compound	functional	remark	bond cleavage energy at 0 K [eV]
gas-phase dissociation VCl3(NEt2) → VCl3 + NEt2	ωB97M-V//ωB97X-D3(BJ)	not checked against measurements	2.56
gas-phase dissociation Sc(tBu)Cl2 → Sc(tBu)Cl + Cl	r2SCAN-D4//ωB97X-D3(BJ)	not checked against measurements	5.40